DFT results

Q: What does r²SCAN give for Ce$_{2}$CuLiO$_{2}$Se$_{2}$ in P-4m2, No. 115?
A: The net magnetic moment μ is 0.0 μB/atom.

Task: estimate the r²SCAN result for AlMn$_{5}$ in Cmmm, No. 65.
Answer: compression modulus 86 GPa

Task: estimate the r²SCAN result for GaInLaSn in Pmmm, No. 47.
Answer: theoretical energy gap including spin-orbit interaction 0.00 eV

Q: What does r²SCAN give for CrH$_{8}$Mg$_{2}$Sr in P-3m1, No. 164?
A: The average Sr Bader charge is 1.55 e, the average Mg Bader charge is 1.66 e, the average Cr Bader charge is 0.75 e and the average H Bader charge is -0.70 e.

Q: What does r2SCAN+U+rVV10 give for HgWCl4 in P-1?
A: The hole effective mass along a direction 10° from [111] is 1.8 m₀, the hole effective mass along a direction 8° from [01−1] is 4.0 m₀ and the hole effective mass m$_{h}$* at 26° from the (100) normal is 21 m₀.

Task: estimate the r2SCAN+rVV10 result for C$_{8}$H$_{10}$Mn$_{3}$N$_{8}$O$_{10}$ in P2$_{1}$/c, No. 14.
Answer: average Mn Bader charge 1.58 e, average C Bader charge 1.10 e, average O Bader charge -1.29 e, average N Bader charge -0.72 e and average H Bader charge 0.51 e

Task: estimate the r2SCAN + SOC result for Sr4Al6O12(SO4) in I-43m.
Answer: valence-band spin-splitting energy 0.00 meV and spin splitting Δ$_{CB}$ 0.00 meV

Task: estimate the r²SCAN result for In$_{2}$NiY$_{5}$ in Pbam, No. 55.
Answer: Y-4d N(E$_{F}$) per eV per Y atom 0.79, Ni-3d N(E$_{F}$) per eV per Ni atom 0.42, In-5s N(E$_{F}$) per eV per In atom 0.017 and In-5p N(E$_{F}$) per eV per In atom 0.50

Task: estimate the r²SCAN result for ordered Ba$_{0.75}$Sr$_{0.25}$Si$_{2}$O$_{2}$N$_{2}$ in P1, No. 1.
Answer: elastic constant C$_{44}$ 40.8 GPa, elastic constant C$_{55}$ 18.1 GPa, elastic constant C$_{66}$ 105 GPa, elastic constant C$_{14}$ 2.2 GPa, elastic constant C$_{15}$ -14.5 GPa and elastic constant C$_{16}$ -0.5 GPa

Task: estimate the r²SCAN result for CaLa$_{2}$S$_{4}$ in I-42d, No. 122.
Answer: 5d-projected electron count per La site in the occupied bands 1.8, 4f-projected electron count per La site in the occupied bands 0.2, barycentre of the filled part of the La 4f band referenced to the valence band edge E$_{v}$ -1.28 eV, 3p-projected electron count per S site in the occupied bands 4.9 and barycentre of the filled part of the S 3p band referenced to the valence band edge E$_{v}$ -1.76 eV

Q: What does r²SCAN give for InLaO$_{3}$ in Imma, No. 74?
A: The G-modulus is 55.2 GPa, the tensile modulus is 148 GPa, the transverse contraction ratio is 0.34, the crystal density is 7.09 g/cc, the bulk modulus of elasticity is 148 GPa and the universal anisotropy index (5G_V/G$_{R}$ + K$_{V}$/K$_{R}$ − 6) is 0.26.

Task: estimate the r2SCAN+rVV10 result for CuRhSr$_{2}$ in R3m, No. 160.
Answer: ρλ figure of merit along the worst transport axis 41.6 ×10⁻¹⁶ Ω m²

Q: What does r²SCAN give for Ba$_{4}$In$_{3}$ in R-3m, No. 166?
A: The average volume per atom is 44 Å3/atom.

Task: estimate the r²SCAN result for Ga$_{3}$Ir in Imm2, No. 44.
Answer: density of states at the Fermi energy 0.11 per eV per atom

Task: estimate the r²SCAN result for cubic pyrochlore Ca$_{2}$O$_{7}$Ta$_{2}$.
Answer: unsigned quadrupole coupling constant (QCC) of Ta 507 MHz and position of the highest-frequency peak in the tantalum NQR spectrum 109 MHz

Q: What does r²SCAN give for B$_{2}$Ru$_{5}$Ta$_{2}$Zn in P4/mbm, No. 127?
A: The density of states at the Fermi energy is 0.46 per eV per atom.